* MnP-type nickel monosilicide, Fe_Ni center, 25% Fe substitution: RPBE DOS within ~0.4 eV of EF 0.319 states/eV per atom, near-EF spin polarization 4.56 %, net μ_spin per cell 0.465 μB, maximum local spin moment 0.564 μB
* IrPdGe (space group P4/nmm), neutral Va_Ir center, 24-atom supercell: LDA DOS within ~0.4 eV of EF 0.629 states/eV per atom
* TaWMoP3 (space group P3m1), neutral H_i center, 24-atom supercell: PBEsol DOS within ~0.4 eV of EF 0.399 states/eV per atom
* HfTiN2 (space group P4/mmm), Zr_Ti center, 25% Zr substitution: PBE DOS within ~0.4 eV of EF 0.397 states/eV per atom
* BaIn2Al2 (space group Imm2): PBE DOS within ~0.4 eV of EF 0.307 states/eV per atom
* GeSc2Se2Te2 (space group R3m): LDA DOS within ~0.4 eV of EF 0.238 states/eV per atom
* NbWS4 (space group P-6m2), neutral Va_Nb center, 24-atom supercell: LDA DOS within ~0.4 eV of EF 0.265 states/eV per atom
* TaPbSe2 (space group P-6m2), W_Ta center, 25% W substitution: SCAN DOS within ~0.4 eV of EF 0.236 states/eV per atom
* Ta2CN (space group Pmma), O_N center, 1 of 8 replaced: r2SCAN DOS within ~0.4 eV of EF 0.396 states/eV per atom
* LuScS2 (space group P4/mmm): rev-vdW-DF2 DOS within ~0.4 eV of EF 0.466 states/eV per atom, highest Γ-point phonon frequency of the simulation cell 322.8 cm⁻¹, mixing energy relative to ScS and LuS in the Fm-3m structure 4.867 meV atom⁻¹
* TaCo2Ni (space group R-3m): PBEsol DOS within ~0.4 eV of EF 0.842 states/eV per atom, near-EF spin polarization -4.84 %, maximum local spin moment 0.088 μB
* WMoN2 (space group Pmc2_1), Nb_Mo center, 1 of 8 replaced: r2SCAN DOS within ~0.4 eV of EF 0.364 states/eV per atom